DFT results

When Ni3Cu13 [Amm2] is calculated with r2SCAN, the magnetic moment is 0.00 μB per atom.